compound, symmetry, system, functional, remark, Si-29 contact hyperfine constant [MHz], anisotropic ²⁹Si hyperfine constant b (A∥ = a + 2b) [MHz]
4H-SiC, P63mc, "interstitial C, 4H polytype, charge 0, spin 1, about Cs symmetry, nucleus: Si with 4 C at 1.78 to 1.88 Å, 1.78 Å from the atom with the most spin, mean of 2 alike", DD-PBE0 on HSE06 geometries, the isotropic part lacks core polarization, -43.3, -4.00
diamond cubic Si, Fd-3m, "Mn(i), charge +1, spin 2, about C3v symmetry, nucleus: Si with 4 Si at 2.35 to 2.36 Å, 4.53 Å from the atom with the most spin, mean of 6 alike", HSE, the isotropic part lacks core polarization, -2.31, -0.29
β-Si3N4, -, "Pt(Si), charge -3, spin 1/2, about C1 symmetry, nucleus: Si with 4 N at 1.70 to 1.76 Å, 2.84 Å from the atom with the most spin", HSE, the isotropic part lacks core polarization, 5.72, -0.55